Calculated properties

At the r2SCAN+rVV10 level, WCoSi (space group F-43m) shows a magnetic moment of 0.28 μB/atom. According to r2SCAN+rVV10, NbCo₂Au (space group Fm3̄m, cubic) has a density of 12.08 g/cm³, an energy above competing phases of 42 meV/atom, a cohesive energy of 5.20 eV/atom and a states at Fermi level of 0.45 per eV per atom. According to r2SCAN+rVV10, Gd₂Mg₃Au₅ (space group R3̄m, rhombohedral) has a magnetic moment of 0.00 μB/atom. At the DFT (PBE) level, Sc₂Nb₃Si₄ (space group P2₁/c, monoclinic) shows a magnetic moment of 0.00 μB/atom. According to HSE06 hybrid DFT, hexagonal CsAlF₄ has a magnetic moment of 0.00 μB/atom. According to r2SCAN meta-GGA, Li6NBr3 (space group P21/c) has a magnetic moment of 0.00 μB/atom. According to r2SCAN meta-GGA, B20 CoGe (space group P213) has a volume of 12.1 Å³/atom. At the r2SCAN meta-GGA level, Fe₃ScO₆ (space group R3, rhombohedral) shows a density of 4.92 g/cm³, an energy above competing phases of 39 meV/atom and a cohesive energy of 5.70 eV/atom. At the r2SCAN+U level, Ra₂FePdO₆ (space group C2/m, monoclinic) shows a volume of 15.2 Å³/atom. According to r2SCAN meta-GGA, CuZn₂GaPo₄ (space group Pmn2₁, orthorhombic) has a formation energy of -0.20 eV/atom. At the r2SCAN meta-GGA level, Yb2Al3Sn3 (space group Immm) shows a magnetic moment of 0.00 μB/atom. At the HSE06 hybrid DFT level, CsAgMnF₇ (space group P2₁/m, monoclinic) shows a band gap by HSE06 of 2.97 eV.